Calculations on Ba3MgNb2O9(0001) covered by Ti(0001) with r2SCAN+rVV10 yield a shortest nearest-neighbor distance across the interface of 1.96 angstrom and an interfacial dipole energy of 3.83 eV.